Computed values

Calculations on an O atom (bonded to 3 In; to 4 In without the defect; 3.30 Å from the defect) at an O vacancy (charge 0; the missing O was bonded to 2 In and 1 Ga; nearest metals Ga at 1.6 Å, In at 2.2 Å, In at 2.6 Å, Ga at 3.0 Å and In at 3.6 Å) in amorphous oxide of In and Ga in the atomic ratio 3:1 with r2SCAN (remark: such values missed their lab check; a learned potential made the glass) yield a ¹⁷O quadrupolar coupling constant C_Q of 3.43 MHz and a quadrupolar asymmetry parameter ηQ of 0.80. Calculations on an O atom (bonded to 1 In, 1 Ga and 1 Zn; 3.08 Å from the defect) at an O vacancy holding one H (charge -1; as H on metal; the missing O was bonded to 2 In, 1 Ga and 1 Zn; nearest metals In at 1.6 Å, In at 2.0 Å, Zn at 2.2 Å, Ga at 3.3 Å and Ga at 3.4 Å) in InGaZnO₄ (amorphous) with HSE06 on r²SCAN geometries (remark: such values missed their lab check; a learned potential made the glass; metals trap two of the electrons, and in HSE06 such forms are almost never as stable as charge +1) yield a ¹⁷O quadrupolar coupling constant C_Q of 4.96 MHz.